{"compound": "InMe3/Ir(111) adsorption system with no coadsorbates", "system": "coverage 0.98 per nm², reacted: split into InCH3 (on Ir) and 2 × CH3 (on Ir), 2 In-C bonds opened", "method": "rev-vdW-DF2", "shortest bond length between an In atom of the adsorbate and an Ir atom of the surface [Å]": 2.68}